Computed values

We ran r2SCAN+rVV10 on Ru2SO6 (P2_12_12_1) and found that its net magnetic moment is 0.00 μB/atom.